| compound | case | theory | remark | segregation energy from a substitutional site in bulk Cu (negative if bound) [eV] |
|---|---|---|---|---|
| Mn at the Σ9 (221)[1-10] symmetric tilt grain boundary in fcc Cu | substituting for Cu 1.6 Å from the boundary plane, one solute atom per 0.77 nm² | DFT-r2SCAN | this method missed its lab check | -0.06 |